Simulation summary

According to DFT-r2SCAN, Ti$_3$Cs$_4$SiB$_4$O$_{16}$ (#121) has a density of 3.94 g/cm³, an energy above competing phases of 72 meV/atom and a cohesive energy of 6.02 eV/atom.
At the r2SCAN+rVV10 level, CdLi$_4$P$_2$ (#9) shows a density of 3.09 g/cm³, an energy above competing phases of 14 meV/atom and a cohesive energy of 2.81 eV/atom.
At the DFT-r2SCAN level, NbC (P63/mmc) shows a density of 7.62 g/cm³, an energy above competing phases of 70 meV/atom, a cohesive energy of 7.59 eV/atom and a states at Fermi level of 0.35 per eV per atom. As measured, NbC (NaCl type, Fm-3m) has a cohesive energy of 8.16 eV per atom. As measured, NbC (face-centred cubic, Fm-3m) has a density of 7.8 g/cm³.
According to r2SCAN+U, W$_3$Si$_2$O$_{13}$ (#157) has a density of 5.25 g/cm³ and an energy above competing phases of 24 meV/atom.
At the r2SCAN+rVV10 level, B$_4$O$_3$N$_2$ (#11) shows a density of 2.41 g/cm³, an energy above competing phases of 43 meV/atom and a cohesive energy of 6.83 eV/atom.
At the DFT-r2SCAN level, InBaLiNaKTe$_3$ (#156) shows a density of 3.88 g/cm³, an energy above competing phases of 112 meV/atom and a cohesive energy of 3.02 eV/atom.
At the DFT-PBEsol level, Ta4O (C2/m) shows a density of 16.14 g/cm³, an energy above competing phases of 71 meV/atom and a states at Fermi level of 0.50 per eV per atom.
At the r2SCAN+D4 level, Li$_4$H$_2$Te$_3$ (#164) shows a density of 3.30 g/cm³ and an energy above competing phases of 142 meV/atom.
According to DFT-r2SCAN, MgAgLiGeTe$_4$ (#82) has a density of 4.69 g/cm³, an energy above competing phases of 6 meV/atom and a cohesive energy of 2.92 eV/atom.
At the DFT-r2SCAN level, rock-salt SnS shows a density of 5.10 g/cm³, an energy above competing phases of 96 meV/atom, a cohesive energy of 3.50 eV/atom and a states at Fermi level of 0.01 per eV per atom. In the lab, SnS (Pnma) shows a cohesive energy of 682 kJ/mol (heats of formation). In the lab, SnS (orthorhombic, Pnma) shows a density of 5.08 g/cm³.
According to r2SCAN+D4, BiHf (#129) has a density of 12.05 g/cm³, an energy above competing phases of 22 meV/atom and a states at Fermi level of 0.54 per eV per atom.
According to DFT-r2SCAN, VZrCr$_2$O$_6$ (#146) has a density of 5.34 g/cm³, an energy above competing phases of 65 meV/atom and a cohesive energy of 6.17 eV/atom.